ScLu4LiS8 [F-43m, No. 216] by PET-OMat-S (machine-learned potential) => bulk modulus 58 GPa
B6As5N [P31m, No. 157], lattice fixed to that of B6P5N by HSE06@PBE => calculated smallest direct gap 1.570 eV
TiNbAl2 [Pmmm], on the lattice of TiWAl2 by PBEsol => mean distance to the nearest neighbour 2.717 Å, mean distance from the Nb site to its 12 nearest neighbours 2.792 Å
tetragonal Ni2BaAs2, 8 GPa by MACE-MPA-0 (machine-learned potential) => volume 18.1 Å³/atom
WHfSbP [Imm2, No. 44], +2.4% biaxial strain parallel to (001) by PBE => volume 19.3 Å³/atom
ordered Hg0.25Zn0.75S [Pm, No. 6] by PBEsol => lowest optical phonon at the zone centre (negative if imaginary) 32.04 cm⁻¹
ordered Sn0.5Si0.5C [P6_3mc, No. 186], +1.5% axial strain along [11-20] at fixed cross-section by PBEsol => hole mass (harmonic mean over directions) 0.493 m_e, energy relative to the unstrained cell 2.812 meV/atom, uniaxial stress, positive in tension 4.830 GPa
TlMgH3 [Pm-3m, No. 221], (110)-plane biaxial strain: +3%, cell clamped out of plane by PBE => mean distance to the nearest neighbour 2.217 Å, shortest distance from Tl to its first shell of neighbours 2.856 Å, longest distance from Tl to its first shell of neighbours 2.942 Å
Cu8NiPt3 [Pmmm, No. 47] by LDA => density of states within about 0.4 eV of the Fermi level 0.607 states/eV per atom
ordered In0.75Ga0.25Se [P3m1, No. 156] by PBE+D3(BJ) => electron effective mass 0.07 m_e
Nb2MoRu3Si3 [Amm2] by BLYP => density of states within about 0.2 eV of the Fermi level 0.856 states/eV per atom
ordered PdCoSe0.5S0.5Te [P3m1, No. 156] by PBEsol => density of states within about 0.2 eV of the Fermi level 0.801 states/eV per atom